HfZrTi2Mn8 in P3m1; DFT-r2SCAN; net spin moment 0.00 Bohr magnetons per atom
BiGa in Pnnm; r2SCAN+rVV10; volume per atom 30.6 Å³/atom
AgTiO2 in Pmmn; r2SCAN+U; net spin moment 0.01 Bohr magnetons per atom
AuCo3 in P3; DFT-r2SCAN; max. atomic moment 2.04 Bohr magnetons; saturation magnetization 1.27 T; magnitude of the spin polarization at the Fermi level 55 %; energy of the lowest non-ferromagnetic order relative to the ferromagnetic state 23 meV per magnetic atom
MnTiN in P4/nmm; DFT-r2SCAN; max. atomic moment 3.84 Bohr magnetons; saturation magnetization 0.00 T; magnitude of the spin polarization at the Fermi level 0.00 %; energy of the lowest non-ferromagnetic order relative to the ferromagnetic state -213 meV per magnetic atom
Li2Ti3Sb2Te2 in P-3m1; DFT-r2SCAN; volume per atom 22.7 Å³/atom
Bi2SbTe5 in P4/mmm; r2SCAN+rVV10; net spin moment 0.00 Bohr magnetons per atom
CoMoMg in Pnma; DFT-r2SCAN; ΔHf 0.22 eV atom⁻¹
CoTi2Zr in Cmcm; linear response in r2SCAN; r2SCAN electron-phonon coupling strength 0.99
IrRe in Pmma; DFT-r2SCAN; theoretical density 21.98 g/cm^3; E_compound − E_competing phases -70 meV per atom; E_coh 7.65 eV atom⁻¹; density of states at the Fermi energy 0.45 per eV per atom
NiBaC in C2/m; DFT-r2SCAN (remark: the magnetic order is undecided); max. atomic moment 0.29 Bohr magnetons; saturation magnetization 0.00 T; magnitude of the spin polarization at the Fermi level 0.00 %; energy of the lowest non-ferromagnetic order relative to the ferromagnetic state -3 meV per magnetic atom
MoHfZnO6 in P2/c; DFT-r2SCAN; volume per atom 11.4 Å³/atom
NiGe4 in P-3m1; DFT-r2SCAN; net spin moment 0.00 Bohr magnetons per atom
V3BC2 in Cmcm; the RPA on formation and cohesion (on r2SCAN's orbitals); formation energy in the random phase approximation -0.61 eV atom⁻¹
Au4Cu2O3 in Pm; DFT-r2SCAN; volume per atom 13.4 Å³/atom
Al3CuO6 in Pc; DFT-r2SCAN; volume per atom 8.7 Å³/atom
CdSiN2 in I-42d; DFT-r2SCAN; volume per atom 11.8 Å³/atom
GaAgGe2As4 in I-4; r2SCAN+rVV10; theoretical density 5.56 g/cm^3; E_compound − E_competing phases 65 meV per atom; E_coh 3.40 eV atom⁻¹; density of states at the Fermi energy 0.01 per eV per atom
Mo2HfO6 in P21; DFT-r2SCAN; ΔHf -2.59 eV atom⁻¹
SnGaInO5(001) surface in P2/m; DFT-r2SCAN; surface formation energy 1.13 J/m2
Nb3Ti2Te4 in C2/m, spin-paired calculation; DFT-r2SCAN; theoretical density 7.45 g/cm^3; E_coh 4.82 eV atom⁻¹; density of states at the Fermi energy 0.486 per eV per atom
AgAuO2H2 in Pca21; r2SCAN+rVV10; volume per atom 11.6 Å³/atom
CdHg2O2 in R-3m; DFT-r2SCAN; volume per atom 18.8 Å³/atom
CoWO7Se in Cmc21; r2SCAN+U+rVV10; theoretical density 5.65 g/cm^3; E_compound − E_competing phases 36 meV per atom
Ga4Ir3Fe6Mn3 in Cm; r2SCAN with spin-orbit coupling, self-consistent; K (self-consistent r2SCAN+SOC) 0.75 MJ/m³; E_MCA per magnetic atom (self-consistent r2SCAN+SOC) 0.109 meV
Mn3Si4O12 in P-1; r2SCAN+U+rVV10; volume per atom 11.9 Å³/atom
LiCaP in P4/nmm; an optimally tuned hybrid (PBE-based); calculated energy difference ΔEg between the smallest direct and fundamental band gaps using the optimally tuned (OT) hybrid 0.08 eV; tuned percentage of short-range HF exchange 26.3 %; Wannier function spread (tuning orbital) 3.07 Å²
RuBa3LiO6 in R-3c; DFT-HSE06; calculated direct band gap 2.91 eV
CaSiO3 in R-3; DFT-r2SCAN; bulk modulus 72 GPa [measured: CaSiO3 (perovskite, Pm-3m): bulk modulus = 246 GPa (298 K, extrapolated to zero pressure (unquenchable phase), K0' fixed at 4, XRD compression)]
α-Ta; DFT-r2SCAN; net spin moment 0.00 Bohr magnetons per atom
RhPS in Pca21; r2SCAN+rVV10; bulk modulus 177 GPa
LiTlRhMo2O15P3 in P21/m; r2SCAN+U; ΔHf -2.08 eV atom⁻¹